Simulation summary

La3CoZn (C2/m) by DFT (r2SCAN) → states at the Fermi level per eV per atom of its element (La 5d) 0.71, states at the Fermi level per eV per atom of its element (La 4f) 0.089, states at the Fermi level per eV per atom of its element (Co 3d) 0.36, states at the Fermi level per eV per atom of its element (Zn 3d) 0.010